First-principles data

formula; space group; method; remark; relative total energy (Pmmm phase taken as zero) [meV/atom]
CsPbI2Br; P4/mmm; WC; doubtful: it includes the strain energy of another functional's geometry; 2.15